Calculated properties

GeLi2PbS4 [I-42m, No. 121] was studied in r2SCAN+rVV10, where its density equals 4.25 g/cm³, its energy above competing phases equals -21 meV/atom and its cohesive energy equals 3.79 eV/atom. As measured, it has a density of 4.244 g/cm³ (tetragonal, 173 K, calculated from X-ray cell).
Within r²SCAN, InScTe3 [R3m, No. 160] is found to have a density of 5.21 g/cm³, an energy above competing phases of 14 meV/atom and a cohesive energy of 3.58 eV/atom.
Within rev-vdW-DF2, DySbTe3 [P2/m, No. 10] is found to have a density of 6.58 g/cm³.
BaO16V8 [P-1, No. 2] was studied in HSE06, where its density equals 4.61 g/cm³ and its energy above competing phases equals 13 meV/atom.
Pd3Pt2 [I4/mmm] was studied in r²SCAN, where its density equals 15.61 g/cm³, its energy above competing phases equals 10 meV/atom, its cohesive energy equals 4.74 eV/atom and its states at Fermi level equals 1.47 per eV per atom.
Within r²SCAN, Sr3CdO [Pm-3m] (no spin) is found to have a density of 4.57 g/cm³, a cohesive energy of 3.15 eV/atom and a states at Fermi level of 0.858 per eV per atom.
Within r²SCAN, AuBi2Ni [P-3m1, No. 164] is found to have a density of 12.45 g/cm³, an energy above competing phases of -1 meV/atom, a cohesive energy of 3.17 eV/atom and a states at Fermi level of 0.43 per eV per atom.
Within r2SCAN+rVV10, AuCd11Te16Zn4 [I-42m, No. 121] is found to have a density of 5.96 g/cm³, an energy above competing phases of 34 meV/atom, a cohesive energy of 2.50 eV/atom and a states at Fermi level of 0.23 per eV per atom.